- bare monoclinic ZrO2(-111), surface Zr atom (bonded to 6 O, and to N of the adsorbate; 0.8 Å below the adsorbate-free surface's top heavy atom; one of 2 alike) beside intact adsorbed Ta(NMe2)5, coverage 0.75 per nm²: r2SCAN+rVV10 (remark: partly dissociated, with a bond stretched by over 18%) d_min(Zr–O) 2.11 Å, longest Zr–O bond length 2.22 Å, interatomic distance of the Zr-N bond (substrate to adsorbate) 2.34 Å